Computed values

Formula  Case  Method  Remark  Result
silanol-terminated SiO2 (α-cristobalite, (101) face) with 4.9 single ≡Si–OH sites per nm²  Mo atom (in Cl4HMoO; bonded to O and 4 Cl, and to O of the surface) of the adsorbed product of the step O-H* + MoOCl4 → O-MoCl4(OH)*, coverage 0.61 × 10¹⁴ cm⁻²  r2SCAN ΔSCF on r2SCAN+rVV10 geometries  its lab check passed, but had no case like this; its calibration, in a metal, may not carry over; the product may have lower forms; less sure, as electrons probably drifted into a level that the hole pulls down; functionals disagree widely; less sure for a transition metal in a compound  BE(Mo 3d5/2) relative to E_vac of the surface prior to adsorption (single-line experimental calibration) 239.36 eV
sinoite (Si2ON2)  Zn substitutional on Si (Zn_Si), dopant-favourable growth limit, (Δμ_Zn, Δμ_Si) = (-0.1, -1.69) eV with respect to the elements  r2SCAN with HSE06 band edges  an unsure finite-size correction; not checked against measurements  E_f(q = -2, EF = E_VBM) 9.49 eV; formation energy for EF in the middle of the band gap 2.87 eV